1. Cu3Au-type Pt3Ge: rVV10 elastic constant C44 48.53 GPa, Poisson's ratio (Hill average) 0.396, longitudinal speed of sound in a polycrystal 3.766 km/s, transverse speed of sound in a polycrystal 1.560 km/s, elastic Debye temperature 207.9 K
2. Fe5 Pt2 Rh1 (P3m1): MACE-MPA-0 (machine-learned potential) elastic constant C44 29.00 GPa, Poisson's ratio (Hill average) 0.384, longitudinal speed of sound in a polycrystal 4.219 km/s, transverse speed of sound in a polycrystal 1.830 km/s, elastic Debye temperature 258.2 K
3. Al2 Ni3 Pd1 Ti2 (P3m1): PET-OMat-S (machine-learned potential) elastic constant C44 36.93 GPa, Poisson's ratio (Hill average) 0.344, longitudinal speed of sound in a polycrystal 5.841 km/s, transverse speed of sound in a polycrystal 2.851 km/s, elastic Debye temperature 395.4 K
4. Al5 Co4 Ni1 (P4/mmm): PET-OMat-S (machine-learned potential) elastic constant C44 134.8 GPa, Poisson's ratio (Hill average) 0.290, longitudinal speed of sound in a polycrystal 6.799 km/s, transverse speed of sound in a polycrystal 3.697 km/s, elastic Debye temperature 541.0 K
5. As2 Cu3 K2 Rb1 (R-3m): PET-MAD-S 1.6 (machine-learned potential) elastic constant C44 18.94 GPa, Poisson's ratio (Hill average) 0.281, longitudinal speed of sound in a polycrystal 3.354 km/s, transverse speed of sound in a polycrystal 1.850 km/s, elastic Debye temperature 209.7 K
6. HfNb3N2 (P4mm): PET-OMat-S (machine-learned potential) elastic constant C44 76.20 GPa, Poisson's ratio (Hill average) 0.328, longitudinal speed of sound in a polycrystal 5.720 km/s, transverse speed of sound in a polycrystal 2.896 km/s, elastic Debye temperature 401.2 K
7. CoIr3Ge2 (P3m1): PET-OMat-S (machine-learned potential) elastic constant C44 62.92 GPa, Poisson's ratio (Hill average) 0.361, longitudinal speed of sound in a polycrystal 4.346 km/s, transverse speed of sound in a polycrystal 2.029 km/s, elastic Debye temperature 279.0 K
8. Fe1 Mg4 S1 Te4 (I-4): PET-OMat-S (machine-learned potential) elastic constant C44 19.26 GPa, Poisson's ratio (Hill average) 0.337, longitudinal speed of sound in a polycrystal 3.901 km/s, transverse speed of sound in a polycrystal 1.933 km/s, elastic Debye temperature 206.2 K
9. Ga3 Ni2 Sc6 Sn1 (I4mm): MACE-MPA-0 (machine-learned potential) elastic constant C44 42.94 GPa, Poisson's ratio (Hill average) 0.344, longitudinal speed of sound in a polycrystal 4.702 km/s, transverse speed of sound in a polycrystal 2.291 km/s, elastic Debye temperature 289.0 K
10. Pt2CuAl4 (R-3m): SevenNet-0 (machine-learned potential) elastic constant C44 16.68 GPa, Poisson's ratio (Hill average) 0.433, longitudinal speed of sound in a polycrystal 4.349 km/s, transverse speed of sound in a polycrystal 1.496 km/s, elastic Debye temperature 203.6 K
11. MnGeO3 (R32): rigid-ion Morse (force field) (remark: not the ground state) elastic constant C44 81.03 GPa, Poisson's ratio (Hill average) 0.291, longitudinal speed of sound in a polycrystal 7.213 km/s, transverse speed of sound in a polycrystal 3.914 km/s, elastic Debye temperature 596.6 K; vs measured: MnGeO3 (ilmenite structure, R-3): longitudinal speed of sound = 6.96 km/s (polycrystal), transverse speed of sound = 3.61 km/s (polycrystal); MnGeO3 (orthopyroxene (enstatite type), Pbca): Debye temperature = 230 K (calorimetric, from heat capacity between 15.6 and 29 K)
12. Bi1 Cs1 Se2 (R-3m): PET-OMat-S (machine-learned potential) elastic constant C44 16.60 GPa, Poisson's ratio (Hill average) 0.289, longitudinal speed of sound in a polycrystal 2.913 km/s, transverse speed of sound in a polycrystal 1.588 km/s, elastic Debye temperature 161.2 K
13. Ni4 Pd2 W1 Zn1 (P-4m2): MACE-MPA-0 (machine-learned potential) elastic constant C44 95.96 GPa, Poisson's ratio (Hill average) 0.309, longitudinal speed of sound in a polycrystal 5.035 km/s, transverse speed of sound in a polycrystal 2.649 km/s, elastic Debye temperature 376.3 K
14. Al5 As4 Bi2 In1 (P3m1), on the lattice of InAl5As4Sb2: r2SCAN meta-GGA elastic constant C44 21.59 GPa, Poisson's ratio (Hill average) 0.319, longitudinal speed of sound in a polycrystal 4.430 km/s, transverse speed of sound in a polycrystal 2.284 km/s, elastic Debye temperature 257.6 K
15. Ca2 I6 Mn1 (P-31m): r2SCAN+rVV10 elastic constant C44 4.73 GPa, largest spin moment on one atom 4.486 μB, Poisson's ratio (Hill average) 0.251
16. Cu1 P1 Si1 Ti1 (P4/nmm): GAM elastic constant C44 159.6 GPa, Poisson's ratio (Hill average) 0.190, longitudinal speed of sound in a polycrystal 7.576 km/s, transverse speed of sound in a polycrystal 4.689 km/s, elastic Debye temperature 667.8 K